First-principles data

Crystal & Symmetry & System & experiment & Method & Remark & Calculated electronic band gap [eV] \\
\hline
monoclinic CaZnP(110) surface & C2/m & thickness t = 7.4 Å & - & HSEsol & - & 0.3 \\
cubic Ra2LaOsO6(110) surface & Fm-3m & thickness t = 9.1 Å & - & DFT-HSE06 & not the ground state; doubtful & 0.3 \\
ScZrBi & - & (001)-oriented film, ~8 Å thick, indexed on the ordered crystal's axes & - & DFT-HSE06 & - & 0.0 \\
monoclinic MgMoF6 & C2/m & - & - & HSE03 & - & 1.9 \\
triclinic RuAs3(001) surface & P-1 & thickness t = 19.3 Å & - & N12-SX & - & 0.0 \\
tetragonal Zr2TaRh & P4/mmm & - & - & DFT-HSE06 & - & 0.0 \\
MgMnAu2 & P4/mmm & (110) surface, 9.1 Å film & - & PBEsol+DMFT & - & 0.0 \\
monoclinic Ru5Rh(100) surface & C2/m & thickness t = 9.4 Å & - & DFT-r2SCAN & - & 0.0 \\
monoclinic Sc2SnGeSb2Te8 & Pm & - & - & DFT (LDA) & - & 0.5 \\
orthorhombic MgB4 (magnesium tetraboride) & Pnma & (001) face, thickness t = 3.7 Å & - & optB86b-vdW & - & 0.0 \\
trigonal Nb3W2Mo4(10-10) surface & P-3m1 & thickness t = 11.7 Å & - & DFT-PBEsol & - & 0.0 \\
hexagonal Sc3Pt2Ag3(10-10) surface & P-62m & thickness t = 6.3 Å & - & DFT-HSE06 & - & 0.0 \\
monoclinic BiSb5Se9 & Cm & - & - & HSE12 & - & 0.7 \\
Ba4SbBr5 & C2/m & (110) surface, 9.5 Å film & - & HSE12 & - & 2.4 \\
monoclinic Pt2ZnSi2(110) surface & C2/m & thickness t = 4.1 Å & - & DFT-HSE06 & - & 0.0 \\
Fr2PdH6 & Fm-3m & (110) surface, 9.6 Å film & - & DFT-HSE06 & - & 4.3 \\
orthorhombic MoRu2Ni2 & Fmm2 & - & - & optB88-vdW & - & 0.0 \\
CuInO3 & R3m & (11-20) surface, 10.2 Å film & - & DFT-PBEsol & doubtful: the gap is so narrow that the bands may be crossed or inverted & 0.1 \\
tetragonal CoPtCuAl5(110) surface & P4mm & thickness t = 10.0 Å & - & r2SCAN+rVV10 & - & 0.0 \\
orthorhombic Ti3Co(100) surface & Imm2 & thickness t = 7.1 Å & bulk Ti3Co (phase not stated): band gap 0 eV (a metal, no gap) & DFT-HSE06 & - & 0.0 \\
orthorhombic Mg3WN3(001) surface & Cmcm & thickness t = 11.1 Å & - & DFT-HSE06 & - & 0.0 \\
hexagonal Ti4InBiN2 & P-6m2 & - & - & DFT-HSE06 & - & 0.0 \\
tetragonal AuCu(001) surface & I4_1/amd & thickness t = 12.0 Å & - & DFT-HSE06 & - & 0.0 \\
orthorhombic Cs2AgVS4(010) surface & Fddd & thickness t = 7.0 Å & - & DFT-HSE06 & - & 2.4 \\
tetragonal Ca2CdSbBr3 & P4/mmm & - & - & HSEsol & - & 0.0 \\
NbIr3 & R-3m & - & - & DFT (LDA) & - & 0.0 \\
Ce2Fe2O3S2 & I4/mmm & - & - & DFT-HSE06 & doubtful & 0.0 \\
LaRuSn & - & (001)-oriented film, thickness t ≈ 10 Å (ordered-cell indices), Y substitution at the outermost La sites & - & DFT-HSE06 & - & 0.0 \\
monoclinic Rb3LaCl6(010) surface & C2/m & thickness t = 12.0 Å & - & AM05 & - & 4.3 \\
orthorhombic HfGeO4 (hafnium germanate) & Cmmm & - & - & LAK & - & 2.6 \\
tetragonal SrHfPt(100) surface & P4/nmm & thickness t = 11.7 Å & - & r2SCAN+SOC & - & 0.0 \\
In2Al2PSb3 & Cm & (010) surface, 8.7 Å film & - & HSEsol & - & 1.5 \\